rev-vdW-DF2 run on SiH₃I adsorbed on the Cu (111) facet finished: closest Si(ads)–Cu(surf) contact = 2.32 Å, closest H(ads)–Cu(surf) contact = 1.65 Å, closest I(ads)–Cu(surf) contact = 2.80 Å, longest Si–H bond in the adsorbed species = 1.69 Å, Si-I bond length of the adsorbed species = 2.59 Å